Computed values

| compound | space group | case | functional | surface energy per unit area [J/m²] |
|---|---|---|---|---|
| O2Ta (001) | P2_1/c, monoclinic | 5.1 Å thick | r2SCAN | 1.1 |